Computed values

PBEsol gives neutral palladium on the hafnium site (site 1 of 3) in tetragonal Hf₅Co₄Pd (No. 123) (40-atom cell, from the pure elements) a formation energy of 0.14 eV.

PBEsol gives a neutral gallium-site vacancy (6-fold site) in rhombohedral Y₃Cu₂Ga₇ (No. 166) (48-atom cell) a DOS near EF (about ±0.4 eV) of 0.401 states/eV per atom.

HSE06 gives a (100)-oriented surface of monoclinic TaW₅ (No. 12) (9.5 Å film) (remark: doubtful: it includes the strain energy of another functional's geometry) a surface energy σ of 4.53 J/m².

TASK predicts that SnGeO4 (Cmmm) has a calculated Eg of 2.69 eV.

r2SCAN predicts that a (100)-oriented surface of tetragonal AgPbSeF (No. 129) (12.3 Å film) has an electron affinity of 3.33 eV.

HSE06 gives rhombohedral MoW₃Cr₉ (No. 160) a calculated Eg of 0.00 eV.

SevenNet-l3i5 (machine-learned potential) predicts that a neutral iridium-site vacancy in rhombohedral IrRh₂NiAl₄ (No. 166) (32-atom cell, from the pure elements) has a formation energy of 1.57 eV.

PBEsol+DMFT gives a (001)-oriented surface of orthorhombic TiAl₂ (No. 59) (8.4 Å film) a maximum long-time d-shell magnetic moment in the paramagnetic phase of 0.194 μB, a max. instantaneous d moment of 1.667 μB and a QP mass enhancement of 1.122.

SevenNet-0+D3(BJ) (machine-learned potential) gives an arsenic-on-oxygen substitution (next to 1 Te) in gamma-TeO₂ (1 in 16) (remark: doubtful: it relaxed to a cell whose proportions differ from the given one's by over 8%) an energy of substitution of 3.81 eV.

PBEsol gives a zinc-on-aluminum substitution (next to 7 Al, 6 Fe and 1 La) in monoclinic LaFe₅Al₇ (No. 5) (1 in 14) a unit-cell edge length a of 9.993 angstrom, a b-axis length of 8.651 angstrom, a c-axis lattice parameter of 4.984 angstrom, an average nearest-neighbor distance at the 14-coordinate dopant site of 2.820 angstrom and a volumetric strain based on volume per atom of -0.149 %.

r²SCAN+D3(BJ) predicts that Cu substituting for Ag in AgC4N3 (Ima2) (1 in 4) has a unit-cell edge length a of 7.762 angstrom, a b-axis length of 9.812 angstrom, a c-axis lattice parameter of 6.135 angstrom, an average nearest-neighbor distance at the 3-coordinate dopant site of 1.877 angstrom and a volumetric strain based on volume per atom of -2.662 %.

mBJ predicts that La3ScAl4O12 (Im-3m) has a calculated Eg of 3.07 eV.

HSE06 gives a (11-20)-oriented surface of hexagonal CaHgO₂ (No. 194) (3.6 Å film) a surface energy σ of 0.43 J/m².

PET-OMAD-S (machine-learned potential) gives an antimony-on-phosphorus substitution (3-fold site) in trigonal Sr₃Ag₂Zn₂P₄ (No. 164) (1 in 12) an energy of substitution of 0.66 eV.

LDA predicts that a (110) film of Hf2MnRh (about 9 Å thick, with Ir for the outermost Mn) has a DOS near EF (about ±0.2 eV) of 0.529 states/eV per atom.

PBEsol predicts that a (110)-oriented surface of tetragonal RhCo₃ (No. 123) (5.4 Å film) has a surface energy σ of 2.76 J/m².